{"formula": "a-InGaZnO₄ obtained at a quenching rate of 3 K ps⁻¹", "case": "Ga atom (bonded to 4 O; 3.43 Å from the defect) at an O vacancy holding one H (charge +1; as H on metal; the missing O was bonded to 1 In and 2 Ga; nearest metals Ga at 1.5 Å, Ga at 2.0 Å, In at 2.5 Å, In at 3.2 Å and Ga at 3.6 Å)", "xc": "LAK on r²SCAN geometries", "remark": "such values missed their lab check; a learned potential made the glass; includes a lasting rearrangement of the glass", "quadrupole coupling C_Q of ⁷¹Ga [MHz]": 17.1}